First-principles data

HSE06 hybrid DFT predicts that BaCa₂FGaO₄ (I4/mcm) has a calculated direct gap E_g,dir of 6.044 eV.

DFT (PBEsol) predicts that Fe₂N₃NaSr₂ (Cc) (constrained to the NaBa₂Fe₂N₃ lattice) has a calculated direct gap E_g,dir of 0.378 eV.

DSH gives CuN₃ (I4₁/amd) a calculated direct gap E_g,dir of 2.618 eV. Measurements on CuN3 (I41/a) find a band gap of 4.17 eV.

M06-SX gives GaIn₃P₂Sb₂ (Cm) a calculated direct gap E_g,dir of 0.346 eV.